Calculated properties

HSE06-D3(BJ)//r²SCAN+rVV10 predicts that tetrakis(dimethylamido)hafnium adsorbed on a full inhibitor layer of acetic acid (bound by AcOH + OH* → C2H3O2* + H2O; 6.7 per nm²) on amorphous HfO2 surface with an OH density of 6.7 nm⁻² (lateral cell area: 1.19 nm²) (remark: not checked against measurements; one patch of a glass that a learned potential made) has a molecular E_ads, negative for exothermic adsorption of -1.01 eV.
DFT (r2SCAN) predicts that an In atom (bonded to 5 O; 3.90 Å from the defect) at interstitial H (charge +1; as a hydroxyl; nearest metals Zn at 2.5 Å, In at 2.8 Å, In at 2.8 Å, Ga at 3.0 Å and In at 3.1 Å) in non-crystalline InGaZnO4 formed by cooling at 270 kelvin per picosecond (remark: such values missed their lab check, which had only other elements; a learned potential made the glass) has a ¹¹⁵In quadrupolar coupling constant C_Q of -217 MHz and a quadrupolar asymmetry of 0.31.
LAK on r²SCAN geometries gives an In atom (bonded to 6 O; 3.90 Å from the defect) at interstitial H (charge -1; as a hydroxyl; nearest metals In at 2.6 Å, In at 2.7 Å, In at 3.0 Å, In at 3.1 Å and In at 3.2 Å) in amorphous In2O3 (remark: such values missed their lab check, which had only other elements; a learned potential made the glass; it may ionize in a larger cell; metals trap two of the electrons, and in HSE06 such forms are almost never as stable as charge +1; includes a lasting rearrangement of the glass) a ¹¹⁵In quadrupolar coupling constant C_Q of 130 MHz.
r²SCAN+rVV10 predicts that the ligand transfer F* + Hhfac → hfac* + HF, which hands hfac to the added Zr atom (originally bonded to 6 F) on β-ZrF4(100) with one extra ZrF4 unit (lateral cell area of 1.54 nm²) has a d_O-Zr (new bond, product) of 2.15 Å.